Computed values

## gas-phase reaction Hf(CH3O)(MeCp)2(CH3) + Si(O)(OSiH3)2 → Hf(OSi(OCH3)(OSiH3)2)(MeCp)2(CH3), second reactant: a molecular model of a silanone, which is an Si=O; surface modeled: silica
ωB97M-V//ωB97X-D3(BJ) results
remark: not checked against measurements
heat of reaction ΔH at 298 K: -349.8 kJ/mol
reaction Gibbs energy ΔrG at 100 °C and 1 bar: -272.6 kJ/mol
reaction Gibbs energy ΔrG at 200 °C and 1 bar: -251.2 kJ/mol
reaction Gibbs energy ΔrG at 300 °C and 1 bar: -229.8 kJ/mol
reaction Gibbs energy ΔrG at 400 °C and 1 bar: -208.6 kJ/mol

## vapor-phase oxidative addition (OA) step CoH(PF3)3 + NH3 → CoH2(NH2)(PF3)3
ωB97M-V//ωB97X-D3(BJ) results
remark: this method missed its lab check on transition metals' reaction enthalpies; a species has a lower, rearranged form; the path may end in a higher isomer of the product; a species is a high-lying quintet, not what would really form
heat of reaction ΔH at 298 K: 298.2 kJ/mol
reaction Gibbs energy ΔrG at 100 °C and 1 bar: 340.3 kJ/mol
reaction Gibbs energy ΔrG at 200 °C and 1 bar: 352.1 kJ/mol
reaction Gibbs energy ΔrG at 300 °C and 1 bar: 363.6 kJ/mol
reaction Gibbs energy ΔrG at 400 °C and 1 bar: 374.9 kJ/mol